First-principles data

Compound, System, Method, Remark, Desorption energy E_des of the volatile product [eV]
amorphous SiO2 with 1.4 × 10¹⁴ free OH groups/cm², "etch step (*O)2Si(OH)2 + H2O(g) + H2O(g) → (*O)Si(OH)3 + *OH + H2O(g) (H2O breaking the Si-O back bond, with a second H2O as the proton's relay; once the site has reacted with 1 H2O), scission of the 1.61 Å bond at the Si with starting Si-O bonds of 1.61, 1.63, 1.63 and 1.64 Å, in-plane cell area 1.45 nm²", HSE06-D3(BJ)//r²SCAN+rVV10, "not checked against measurements; a better way to the gas may need less; one patch of a glass that a learned potential made; one site of one small amorphous model; the surface is metastable, as it has a lower form", 0.40
amorphous Si3N4 with 4.3 NH2 and 4.3 NH per nm², "etch step (*N)2Si(OH)2 + H2O(g) + H2O(g) → (*N)Si(OH)3 + *NH + H2O(g) (H2O breaking the Si-N back bond, with a second H2O as the proton's relay; once the site has reacted with 1 H2O), at the Si that starts bonded to O at 1.63, O at 1.66, N at 1.75 and N at 1.79 Å, whose 1.75 Å bond breaks, 1.16 nm² cell", rev-vdW-DF2//r²SCAN+rVV10, "not checked against measurements; a better way to the gas may need less; its edge-sharing tetrahedra may be unusually reactive; one patch of a glass that a learned potential made; one site of one small amorphous model; the surface is metastable, as it has a lower form", 0.33